## amorphous indium zinc oxide with an atomic In:Zn ratio of 2:1, O atom (bonded to 4 In; 2.94 Å from the defect) at an O vacancy holding one H (charge +1; as H on metal; the missing O was bonded to 4 In; nearest metals In at 1.9 Å, In at 2.4 Å, In at 2.4 Å, In at 2.8 Å and Zn at 3.5 Å)
HSE06 on r2SCAN geometries results
remark: such values missed their lab check; a learned potential made the glass
¹⁷O quadrupolar coupling constant C_Q: 2.62 MHz

## amorphous In-Ga-Zn-O (In:Ga:Zn = 3:1:1), In atom (bonded to 6 O; to 5 O without the defect; 2.68 Å from the defect) at interstitial H (charge -1; as a hydroxyl; nearest metals Zn at 2.4 Å, In at 2.6 Å, Ga at 2.6 Å, In at 2.7 Å and In at 2.9 Å)
HSE06 on r2SCAN geometries results
remark: such values missed their lab check, which had only other elements; a learned potential made the glass; metals trap two of the electrons, and in HSE06 such forms are almost never as stable as charge +1; includes a lasting rearrangement of the glass; the sign means little, as η is near 1
¹¹⁵In NMR quadrupolar coupling parameter C_Q: -139 MHz

## a 3-atom Ir cluster on Si(100)-(2×1), with one H on each dimer atom, lowest form found, including any reaction with the surface
r2SCAN+rVV10 results
remark: this method missed its lab check; may include a change of the surface itself; an atom lies within the surface; it reacts with the surface, and a lower structure may well be missing
energy per atom relative to the bulk metal: 1.01 eV

## polar orthorhombic (Pca21) Hf0.75Zr0.25O2 with Al on 6.25% of the cation sites and compensating vacancies on 1.56% of the O sites, stress-free, one quasi-random Hf23Zr7Al2O63 cell, single domain, axis 1 the long one and 3 along the polarization as counted from fluorite
LDA results
remark: not checked against measurements
second-order elastic constant C11: 361 GPa
second-order elastic constant C22: 398 GPa
second-order elastic constant C33: 404 GPa
second-order elastic constant C23: 139 GPa
second-order elastic constant C13: 117 GPa
second-order elastic constant C12: 148 GPa

## clean Cu(100) single-crystal surface, ordered monolayer of the sulfonic acid C10H5F17O3S (R-SO3H → RSO3* + ½ H2, R = 1H,1H,2H,2H-perfluorodecyl), 2.63 molecules per nm², 1 per cell
BEEF-vdW on rev-vdW-DF2 geometries results
remark: not checked against measurements
energy change per molecule on reaction of the gas with the uncoated surface (negative if energy is released): -1.94 eV
surface work function prior to functionalisation: 4.73 eV

## initially bare Rh(100), after adsorbing 7.0 S per nm², reaction S(g) → S(surface), 1.15 nm² cell
r2SCAN+rVV10 results
remark: this method missed its lab check; its electronic state is in doubt; r2SCAN+rVV10's magnetism here may be an artefact
average reaction energy from zero to this coverage: -6.22 eV

## SiH2CH3 adsorbed on Ni/Si-terminated NiSi(111) precovered with 1.3 iPr-amd per nm², 1.54 nm² cell, iPr-amd: N,N'-diisopropylacetamidinate
optB88-vdW//rev-vdW-DF2 results
remark: the same calculation in rev-vdW-DF2 missed its lab check on clean surfaces; the clean surface's cell may differ in width
E_ads − E_ads(clean surface), positive if weaker: 0.11 eV

## fluorinated silicate glass (SiOF) containing 7 at.% F (Si36F8O68 cell), reaction Si-O + HBr → Si-Br + H-O of one molecule with one Si-O bond, lowest found in a search over such bonds
PBE0-D3(BJ) on r2SCAN+rVV10 geometries results
remark: barely checked against measurements; the glass is a bond-switching model; probably about 0.2 eV too low, to judge by coupled cluster on molecules
TS energy (relative to the isolated molecule and bare glass): 0.99 eV

## atomic carbon on Ru(10-11), 1.5 C atoms/nm², most stable site
rev-vdW-DF2 results
largest host-lattice atomic displacement u_max: 0.09 angstrom
host deformation energy: 0.17 eV

## amorphous In-Ga oxide (In:Ga = 2:1), In atom (bonded to 6 O; 3.52 Å from the defect) at an O vacancy (charge 0; the missing O was bonded to 1 In and 2 Ga; nearest metals Ga at 1.5 Å, In at 2.1 Å, Ga at 2.1 Å, In at 3.0 Å and In at 3.5 Å)
r²SCAN results
remark: such values missed their lab check, which had only other elements; a learned potential made the glass
¹¹⁵In NMR quadrupolar coupling parameter C_Q: 175 MHz
electric-field-gradient (EFG) asymmetry η: 0.29

## uncovered (111) face of iridium, gain peak (mostly the antisymmetric C-H stretch of CH3 bonded to N) in the infrared difference spectrum (after less before, reacting groups only, field normal to the surface, 20 cm-1 line width) of the step Hf(NMe2)4 → Hf(NMe2)3* + NMe2*, 1.0 nm² cell
r2SCAN+rVV10 results
remark: such values missed their lab check in r2SCAN+rVV10; the product may have lower forms
harmonic vibrational wavenumber ν̃: 3019 cm^-1

## 3-atom Fe cluster on hydroxylated monoclinic HfO2(-111), with 2.3 terminal OH and 2.3 bridging OH per nm², lowest form found, unreacted with the surface
GGA-PBEsol results
remark: the same calculation in r2SCAN+rVV10 missed its lab check; may include a change of the surface itself; rests on an intact structure that is metastable against reacting with the surface
E_(N−1) + E_1 − E_N (adsorbed clusters and isolated adatom): 1.73 eV

## gaseous Sn(OH)4, name: tetrahydroxotin
G0W0@ωB97X-D3(BJ)//ωB97X-D3(BJ) results
binding energy of occupied level 1, counted from the highest, with levels of like energy grouped: 12.1 eV

## an extra K atom in amorphous Al3O3N, charge +1, mean over cells
r²SCAN results
remark: a learned potential made the glass
E_strain of the glass (initial state of migration): 0.59 eV

## GaN [P63mc], ordered alloy with Mg on 1 of 8 Ga sites, wurtzite structure, neutral Ga7MgN8 cell of symmetry P3m1, in tension along [0001], other stresses relaxed
r²SCAN results
remark: run without spin, though a magnetic state lies lower at the highest stress; on a k-mesh that may miss the band edges
calculated bandgap between the highest occupied and lowest unoccupied states when strained 0% in tension (zero if the guest species contributes free carriers): 0.00 eV
calculated bandgap between the highest occupied and lowest unoccupied states when strained 1% in tension (zero if the guest species contributes free carriers): 0.00 eV
calculated bandgap between the highest occupied and lowest unoccupied states when strained 2.5% in tension (zero if the guest species contributes free carriers): 0.00 eV
calculated bandgap between the highest occupied and lowest unoccupied states when strained 5% in tension (zero if the guest species contributes free carriers): 0.00 eV
calculated bandgap between the highest occupied and lowest unoccupied states when strained 7.5% in tension (zero if the guest species contributes free carriers): 0.00 eV
calculated bandgap between the highest occupied and lowest unoccupied states when strained 10% in tension (zero if the guest species contributes free carriers): 0.00 eV

## amorphous In-Ga-Zn-O (In:Ga:Zn = 2:3:1), In atom (neighbours O at 2.06, 2.17, 2.25 and 2.25 Å; nearest metal Zn at 2.94 Å; 3.85 Å from the defect) with the most spin in its sphere at an O vacancy with one H 6.0 Å away (charge 0; as H on metal; the missing O was bonded to 1 In and 2 Ga; the metals nearest to the vacant site are In at 2.0 Å, Zn at 2.2 Å, Ga at 2.5 Å, Ga at 3.0 Å and In at 3.1 Å)
HSE06 on r2SCAN geometries results
remark: not checked against measurements; a learned potential made the glass; this method's Ga and In couplings were 30 to 70% too small in two measured radicals; the isotropic part lacks core polarization; this form is never the stable one in HSE06
Fermi contact term for ¹¹⁵In: 4584 MHz
¹¹⁵In hyperfine coupling tensor principal component (smallest in magnitude): 4489 MHz
intermediate-magnitude principal value of the ¹¹⁵In hyperfine tensor: 4490 MHz
largest-magnitude principal value of the ¹¹⁵In hyperfine tensor: 4773 MHz

## H_i defect in amorphous In-W-Zn oxide, cation ratio In:W:Zn = 3:1:2, Fermi level at the conduction band minimum, against ½H2
HSE06 (relaxed in HSE06) results
remark: a learned potential made the glass; the activation energy is too high, to judge by measurements on In-Ga-Zn oxides
standard deviation over samples of the minimum E_form plus long-range migration barrier, charge state +1: 0.07 eV

## N2 adsorbed on Al/Cu-terminated η2-CuAl(001) (axes b < c < a)
r2SCAN+rVV10//rev-vdW-DF2 results
remark: the same calculation in rev-vdW-DF2 missed its lab check
energy of adsorption (negative = exothermic): -0.22 eV
formation energy relative to NH3(g) and H2(g): 1.77 eV

## Al3 Zr1 [I4/mmm, tetragonal], D023 structure, in shear on (001) along [010], other stresses relaxed
r²SCAN results
shear force per unit deformed area at 1.4% shear strain: 1.30 GPa
shear force per unit deformed area at 3.5% shear strain: 3.23 GPa
shear force per unit deformed area at 7% shear strain: 6.31 GPa
shear force per unit deformed area at 10.5% shear strain: 9.05 GPa
shear force per unit deformed area at 14% shear strain: 11.2 GPa
shear force per unit deformed area at 17.5% shear strain: 12.8 GPa

## a-SiO2 with surface Si–CH3 groups (4.1 nm⁻²), one impact of a neutral 15 eV Ar atom, incident along the normal, aimed at a point 0.1 Å from the middle of the widest gap between the top atoms, on a line that passes 1.83 Å from O 1.7 Å below the top and 1.53 Å from O 2.5 Å below the top, slab at 0 K, depths below the host's highest atom, negative above it
r2SCAN molecular dynamics results
remark: the total energy wasn't well conserved; one trajectory, not a mean; a learned potential made the glass
rise in potential energy 433.3 fs into the simulation: 2.81 eV

## β-phase Ga2O3 (010) facet with a hydroxyl layer of 5.8 terminally bound and 5.8 bridge-bonded OH per nm², F atom (in F6Mo; bonded to Mo; one of 4 alike) of reacted MoF6 (split into F5MoO (with O from the slab, on Ga) and F (on Ga)), coverage 0.73 per nm²
r2SCAN ΔSCF on r2SCAN+rVV10 geometries results
remark: not checked against measurements; other products may be lower
F 1s core-electron binding energy shift (ΔCEBE) relative to F bound to Mo in an isolated MoF6 molecule: -3.42 eV
initial-state contribution to the F 1s core-level shift relative to F bonded to Mo in gas-phase MoF6: -2.50 eV
final-state effect on the F 1s core-electron binding energy shift from F bonded to Mo in gaseous MoF6: -0.92 eV

## reaction TaH2(NH2)Cp2* → TaH2Cp2* + NH2* on N-terminated ε-TaN(10-11)
harmonic transition-state theory on rev-vdW-DF2 results
remark: this method missed its lab check on barriers; an adsorbate's ring lies on the surface, and has nearly left its metal; the barrier may be too low, as DFT didn't follow the whole path
log10 of the reverse rate constant in s⁻¹ at 300 °C, per site at unit coverages: -6.3

## zinc blende InP [F-43m, cubic], tantalum-on-indium substitution (TaIn), net spin 0 μB at charge +2 and 1 μB at charge +1
DD-r2SCAN results
remark: such values missed their lab check
relaxation energy in charge state +2, from the equilibrium geometry of charge state +1: 0.15 eV
HR factor, q = +2, starting at the q = +1 geometry: 6.5
effective mode energy in charge state +2, one-dimensional +2/+1 configuration coordinate: 21 meV
relaxation energy in charge state +1, from the equilibrium geometry of charge state +2: 0.15 eV
HR factor, q = +1, starting at the q = +2 geometry: 6.3
effective mode energy in charge state +1, one-dimensional +2/+1 configuration coordinate: 21 meV

## amorphous In-Zn oxide (In:Zn = 1:3), O atom (bonded to 1 In and 3 Zn; 3.07 Å from the defect) at an O vacancy holding one H (charge -1; as H on metal; the missing O was bonded to 1 In and 3 Zn; nearest metals Zn at 1.9 Å, Zn at 2.1 Å, Zn at 2.1 Å, In at 2.2 Å and Zn at 3.1 Å)
r²SCAN results
remark: such values missed their lab check; a learned potential made the glass; it may ionize in a larger cell; metals trap two of the electrons, and in HSE06 such forms are almost never as stable as charge +1
¹⁷O quadrupolar coupling constant C_Q: 3.99 MHz
electric-field-gradient (EFG) asymmetry η: 0.28